1. Fe$_{3}$CoPd$_{3}$Ni$_{5}$ (#25): optB86b-vdW electronic DOS in a window of about ±0.4 eV centered on the Fermi energy 0.891 states/eV per atom, spin polarization P close to the Fermi level -61.08 %, highest spin moment of any atom 2.975 μB
2. NaNb4O5F (P4/mmm), +1% biaxial strain in the (001) plane: optB88-vdW electronic DOS in a window of about ±0.4 eV centered on the Fermi energy 0.242 states/eV per atom, strain-induced change in total energy 3.785 meV/atom, average in-plane stress (tensile positive) 4.623 GPa
3. TiMn$_{2}$ (#194): DFT-r2SCAN electronic DOS in a window of about ±0.4 eV centered on the Fermi energy 1.205 states/eV per atom
4. Zr$_{3}$Ta$_{3}$Al$_{2}$C$_{4}$ (#156): r2SCAN+rVV10+SOC electronic DOS in a window of about ±0.4 eV centered on the Fermi energy 0.308 states/eV per atom
5. Ga$_{2}$NAs (#6): DFT (LDA) electronic DOS in a window of about ±0.4 eV centered on the Fermi energy 0.096 states/eV per atom
6. NbWAl10 (P312): DFT-PBEsol (remark: doubtful) electronic DOS in a window of about ±0.4 eV centered on the Fermi energy 0.305 states/eV per atom
7. rhombohedral Sb (R-3m): DFT-PBEsol (remark: doubtful) electronic DOS in a window of about ±0.4 eV centered on the Fermi energy 0.185 states/eV per atom, energy per atom referenced to the Pm$\bar{3}$m structure -47.31 meV/atom
8. Ga$_{4}$B$_{2}$N$_{3}$Sb$_{3}$ (#8): DFT-r2SCAN (remark: doubtful) electronic DOS in a window of about ±0.4 eV centered on the Fermi energy 0.234 states/eV per atom